First-principles data

* Pca2_1 HfO2 (010) slab in vacuum (6 cation layers), polar axis ∥ c, 2 O removed and 2 NH put in instead at each surface of a 26 Å² cell: HSE06 on r²SCAN+rVV10 geometries (remark: not checked against measurements; sensitive to the arrangement of H) absolute difference in E_vac between the top and bottom surfaces 0.02 eV
* wurtzite-phase Al0.86Sc0.14N(0001) film with top and bottom WSi2(110) electrodes shorted together, 8 cation planes thick, ordered alloy with zigzag chains of the rarer cation, tetragonal WSi2 strained to fit the film, abrupt single-domain model: r²SCAN+rVV10 (remark: not checked against measurements; the electrode is strained by up to 7.7%; an electrode reconstructed) out-of-plane electric field Ez inside the film (negative if antiparallel to P) 2.4 MV/cm
* gas-phase ligand exchange MoHCp(CO)3 + AlCl3 → MoHCl(CO)3 + AlCpCl2: transition-state theory with Eckart tunneling on ωB97M-V//ωB97X-D3(BJ) (remark: not checked against measurements; in ωB97M-V at 300 °C it's limited by the products' separation, so only an upper bound) log10(k∞/k_coll) at 100 °C -24.9, log10(k∞/k_coll) at 200 °C -19.2, log10(k∞/k_coll) at 300 °C -15.5, log10(k∞/k_coll) at 400 °C -13.0
* rutile TiO2 (P42/mnm), Al on Ti's site, net spin 2 μB at charge +1 and 1 μB at charge 0: HSE06 (remark: the carrier changes its orbital on the way; depends on the cell's size; from an extrapolated curve; such barriers missed their lab check, and real ones can be far lower) classical barrier to electron trapping by the defect in charge state +1, from configuration-coordinate curves 0.59 eV, nonradiative electron capture barrier in the Marcus approximation, charge state +1 before capture 0.61 eV
* amorphous In-Ga-Zn oxide (In:Ga:Zn = 2:1:2), O atom (bonded to 2 In and 1 Ga; 2.15 Å from the defect) at interstitial H (charge +1; as a hydroxyl; nearest metals Ga at 2.4 Å, Zn at 2.4 Å, Ga at 2.9 Å, Zn at 3.0 Å and In at 3.3 Å): r²SCAN (remark: such values missed their lab check; a learned potential made the glass) ¹⁷O QCC (C_Q) 4.80 MHz, ηQ 0.44
* SiCl4 adsorbed on Si-terminated Mo3Si(110) precovered with 8.9 C per nm², 1.35 nm² cell: RPBE//rev-vdW-DF2 (remark: the same calculation in rev-vdW-DF2 missed its lab check on clean surfaces; the surface itself rearranges; may include a further rebuilding of the surface) E_ads (negative if bound) 0.27 eV, ΔΔE_ads vs. clean surface (positive = weaker binding) -0.03 eV
* CO2* decomposition into CO* and O* on iridium (211) precovered with 7.3 CO nm⁻², supercell area of 1.09 nm²: harmonic transition-state theory on r²SCAN+rVV10//rev-vdW-DF2 (remark: the same calculation in rev-vdW-DF2 missed its lab check on clean surfaces' barriers; the layer has a lower arrangement that the search missed; the barrier may be too high, as the path starts above the reactants' lowest state; counts from the reactant's rearranged layer) log₁₀ of the reaction probability per gas-surface collision at 300 °C, without blocking by the layer -6.3
* β-trisilicon tetranitride, Si-site Hf neighboring a N vacancy, charge 0, spin 1/2, on the N site with 3 Si at a mean 1.73 Å, about Cs symmetry, nucleus: N with 3 Si at 1.73 to 1.74 Å, 5.29 Å from the atom with the most spin, mean of 2 alike: DD-PBE0 on HSE06 geometries ¹⁴N Fermi contact hyperfine constant 1.57 MHz, nitrogen-14 anisotropic hyperfine parameter (A∥ − a)/2 0.17 MHz, CQ(¹⁴N) -2.38 MHz, spin density integrated over the atom's Voronoi cell 0.003 electrons
* α-cristobalite SiO2(101) with 4.9 single silanols per nm², band of the Si-O stretch of O bonded to Hf and Si (one mode per cell) at the reacting site after the step O-H* + HfCp(NMe2)3 → O-Hf(NMe2)3* + CpH, 1.6 nm² cell: PBEsol (remark: not checked against measurements; the product may have lower forms; rough, from few k-points) infrared band strength per cell, summed over the two in-plane axes 95 km/mol
* Co adatom at a close-packed Ag(100) step: transition-state theory on r²SCAN+rVV10 (remark: this method missed its lab check on barriers) hop-over (roll-over) step-descent rate per path at 25 °C 0.0023 s⁻¹, hop-over (roll-over) step-descent rate per path at 100 °C 2.6 s⁻¹, hop-over (roll-over) step-descent rate per path at 250 °C 8000 s⁻¹, hop-over (roll-over) step-descent rate per path at 400 °C 690000 s⁻¹
* copper (Fm-3m, No. 225), brittle cleavage along a (111) sheet of S solutes occupying Cu lattice sites, 6.03 S atoms/nm² (1 per 3 primitive surface cells), charge-neutral supercell, cleaved between atomic layers 2.06 Å apart: r²SCAN cleavage stress σ at an opening of 0.25 Å (unrelaxed) 10.1 GPa, cleavage stress σ at an opening of 0.45 Å (unrelaxed) 11.8 GPa, cleavage stress σ at an opening of 0.65 Å (unrelaxed) 11.3 GPa, cleavage stress σ at an opening of 0.9 Å (unrelaxed) 9.66 GPa, cleavage stress σ at an opening of 1.4 Å (unrelaxed) 5.79 GPa, cleavage stress σ at an opening of 2.2 Å (unrelaxed) 1.96 GPa
* a-In-Zn-O (cation ratio In:Zn = 5:1), O atom (bonded to 3 In and 1 Zn; 3.29 Å from the defect) at an O vacancy (charge +2; the missing O was bonded to 3 In; nearest metals In at 2.3 Å, In at 2.5 Å, In at 3.0 Å, In at 3.6 Å and In at 3.7 Å): r²SCAN (remark: not checked against measurements; a learned potential made the glass; includes a lasting rearrangement of the glass; without the cell's charged background, about 0.2 eV higher per unit of positive charge; with the core hole its sign may differ) initial-state O 1s core-level binding energy shift relative to the O average in the defect-free film 0.55 eV, ΔEB(O 1s, initial state) with respect to the same site in the defect-free cell -0.32 eV
* a-In-Zn-O (cation ratio In:Zn = 1:3), interstitial H (charge 0; as H on metal; nearest metals Zn at 1.8 Å, Zn at 2.0 Å, In at 2.3 Å, In at 3.0 Å and Zn at 3.1 Å): HSE06 (remark: not checked against measurements; a learned potential made the glass; the structure isn't a minimum in HSE06) E(q) − ½[E(q−1) + E(q+1)], positive when this form is never stable, hydride only at -1 2.36 eV
* amorphous In-Ga-Zn oxide (In:Ga:Zn = 2:3:1), Ga atom (bonded to 4 O; 2.95 Å from the defect) at an O vacancy holding two H (charge 0; as two H on metals; the missing O was bonded to 2 In and 1 Ga; nearest metals Ga at 1.8 Å, In at 2.1 Å, In at 2.5 Å, Ga at 3.0 Å and Zn at 3.0 Å): LAK on r²SCAN geometries (remark: such values missed their lab check; a learned potential made the glass; the sign means little, as η is near 1) quadrupole interaction constant C_Q of the ⁷¹Ga nucleus 6.6 MHz
* α-AlF3(11-20), reaction Al* + 3 F* + SiBr4(g) → Al vacancy + AlF2Br(g) + SiFBr3(g) at a top Al atom (originally bonded to 5 F), 1.39 nm² supercell: RPBE//r²SCAN+rVV10 (remark: r2SCAN+rVV10 missed its lab check on which materials etch) overall reaction energy per atom removed 1.97 eV
* YCoGe2 (Cmcm, No. 63): RPBE (remark: not checked against measurements) λep 0.455, λtr (∥ a) 0.421, transport electron-phonon coupling constant λtr along b 0.447, λtr along the c axis 0.442, ωln (log-averaged phonon frequency) 13.1 meV
* bixbyite In2O3 (Ia-3), N on O's site next to Ti on In's site, charge +1, spin 1/2, on the In site with 6 O at a mean 2.19 Å, about C1 symmetry, nucleus: In with 5 O at 2.14 to 2.22 Å and 1 N at 2.21 Å, 2.21 Å from the atom with the most spin: r²SCAN on HSE06 geometries (remark: this charge is never the stable one; the isotropic part lacks core polarization) isotropic hyperfine coupling constant a_iso for ¹¹⁵In -153 MHz, ¹¹⁵In anisotropic HF coupling A_aniso (A∥ = A_iso + 2A_aniso) -1.81 MHz
* BN (F-43m), Co on B's site, net spin 1 μB at charge +1 and 2 μB at charge 0: DD-r²SCAN (remark: such barriers missed their lab check, and real ones can be far lower) nonradiative hole capture barrier in the Marcus approximation, charge state 0 before capture 0.25 eV
* carborundum (P6_3mc, No. 186), Be_Si at the Si core of the basal-plane 90° Shockley partial dislocation, 4H polytype, Burgers vector 1/3⟨1-100⟩, line along ⟨11-20⟩, glide plane (0001), core structure: glide set, with the double-period reconstruction, one defect per 12.3 Å of line: HSE06 on r²SCAN geometries (remark: not checked against measurements) thermodynamically stable defect charge state at the core, midgap Fermi level 0.00 e, ground-state charge of the defect in bulk material away from the dislocation, EF at the middle of the band gap -2 e, Fermi level above the bulk VBM at which the defect at the core changes between charge states +2 and +1 0.85 eV, Fermi level above the bulk VBM at which the defect at the core changes between charge states +1 and 0 0.85 eV, Fermi level above the bulk VBM at which the defect at the core changes between charge states 0 and -1 2.25 eV, Fermi level above the bulk VBM at which the defect at the core changes between charge states -1 and -2 2.69 eV
* hydroxylated wurtzite ZnO(0001), with 5.6 bridging OH per nm², N atom (in C4H12InN2; bonded to 2 C and In) of the adsorbed product of the step O-H* + In(NMe2)3 → O-In(NMe2)2* + HNMe2, coverage 0.92 per nm²: r²SCAN on r²SCAN+rVV10 geometries (remark: the slab has an unscreened polarization field; the product may have lower forms) Bader atomic charge q(N) in the electronic ground state -1.23 e, Bader charge of N with the core hole (hole charge included) -1.18 e, Bader electrons gained by the adsorbate upon core-hole creation (overestimates the charge transfer) 0.24
* Ru(EtCp)2 adsorbed on Al-terminated RuAl(100) precovered with 22.3 Ru per nm², supercell area of 1.61 nm²: RPBE//rev-vdW-DF2 (remark: the same calculation in rev-vdW-DF2 missed its lab check on clean surfaces; an adsorbate's ring lies on the surface, and has nearly left its metal; it may split as it lands; the search may have missed a lower arrangement of the layer; it binds differently on the clean surface) ΔΔE_ads vs. clean surface (positive = weaker binding) -2.32 eV
* gaseous SnMeCl2, name: dichloro(methyl)tin: binary-encounter-Bethe (BEB) theory on G0W0 levels//ωB97X-D3(BJ) (remark: not checked against measurements) electron-impact ionisation rate coefficient for Maxwellian electrons at kT = 2 eV 4e-16 m³/s, electron-impact ionisation rate coefficient for Maxwellian electrons at kT = 3 eV 3.3e-15 m³/s, electron-impact ionisation rate coefficient for Maxwellian electrons at kT = 5 eV 2.2e-14 m³/s, electron-impact ionisation rate coefficient for Maxwellian electrons at kT = 10 eV 1.1e-13 m³/s
* initially bare Si-Co-Si-trilayer-terminated CoSi2(111) after adsorption of 12.8 Br per nm², reaction 1/2 Br2(g) → Br(surface), 1.10 nm² supercell: rev-vdW-DF2//r²SCAN+rVV10 (remark: not checked against measurements; a rebuilt layer, which a real surface needn't reach) mean differential reaction energy over the range from zero to this coverage -1.32 eV, mean energy change of the reaction on going from 8.2 nm⁻² to this coverage -0.65 eV
* zirconium disilicide (Cmcm, No. 63), Au in an interstitial position: RPBE on r²SCAN geometries (remark: not checked against measurements) solution energy of Au relative to bulk Au 1.99 eV